compound	system	functional	remark	segregation energy from a substitutional site in bulk RuAl (negative if bound) (mean per antisite atom) [eV]
Al substituting for Ru at the asymmetric 52.2° grain boundary (3 -4 0)/(2 -11 10) (Σ75) in CsCl-type RuAl	lowest arrangement found, 5.99 antisite atoms per nm²	DFT (r2SCAN)	not checked against measurements; a lower structure may exist; may depend on the cell's size	-0.66